Calculations on epsilon-Ti₂N (space group No. 136) with HSE06 yield an electronic DOS in a window of about ±0.4 eV centered on the Fermi energy of 0.352 states/eV per atom.
Calculations on tetragonal strontium scandium arsenide (SrScAs) (space group No. 139) with MACE-MPA-0 (machine-learned potential) yield a Hill shear modulus of 24.41 GPa, an aggregate Young's modulus Y (VRH) of 58.40 GPa, a single-crystal elastic constant C11 of 68.91 GPa, a single-crystal elastic constant C12 of 31.15 GPa, a single-crystal elastic constant C13 of 17.73 GPa and a single-crystal elastic constant C33 of 37.03 GPa.